When the (001) surface of BiAsN (space group Cm) (ending in N over N, Bi and As, from the bulk band edges) is calculated with DFT-HSE06, the ionization potential (IP) is 3.7 eV.